Simulation summary

Th2NiSnN2As2 (P-4m2); GGA-PBEsol; theoretical bandgap energy 0.00 eV
RbLiPbF6 (No. 149); r2SCANh; theoretical bandgap energy 5.47 eV
Br (No. 12), at 6 GPa; r2SCAN+D3(BJ); theoretical bandgap energy 0.00 eV
C7H5NTe5 (No. 2); M06-SX (remark: doubtful: the cells may differ in a second way, such as a distortion that only some of them made, so their differences needn't come from the stated change); theoretical bandgap energy 0.58 eV
NaAg3HfS4 (No. 44); GGA-PBEsol; theoretical bandgap energy 1.23 eV
Cu4Ge2SeSTe4 (No. 8); GGA-PBEsol; theoretical bandgap energy 0.00 eV
Ca2BiI (No. 166); HSE06 hybrid DFT; theoretical bandgap energy 1.68 eV
ordered AlP0.5As0.5 (No. 1); HSE06 hybrid DFT; theoretical bandgap energy 2.01 eV